First-principles data

Ti6O in P-31c by rev-vdW-DF2 -> closest O-Ti contact 2.083 angstrom, nearest-neighbor Ti-Ti distance 2.809 angstrom
TiN in Fm-3m, O trapped at a vacancy of Ti, O next to 3 Ti and 4 N by r²SCAN -> closest O-Ti contact 1.92 angstrom, closest O-N contact 2.11 angstrom, off-centre distance of oxygen from the closest ideal titanium site (vacated) 1.30 angstrom